DFT results

We ran rev-vdW-DF2 on the band of the O-H stretch of hydrogen-bonded OH bonded to Ga and In (one mode per cell) at the reacting site before the step O-H* + WF6 → O-WF5* + HF on amorphous InGaZnO4 with a surface OH density of 6.9 nm⁻² (1.2 nm² per periodic cell) (remark: one small patch, and a learned potential made the glass) and found that its average bond length for the stretching mode is 0.995 Å. We ran RPBE//r2SCAN+rVV10 on the reaction O(surface) + 1/2 S2(g) → S(surface) + 1/2 O2(g) on initially bare rutile TiO2(110), after replacing 7.8 O per nm² by S (1.15 nm² slab cell) (remark: not checked against measurements; sensitive to the slab's thickness) and found that its mean ΔE_rxn from zero up to this coverage is 2.43 eV.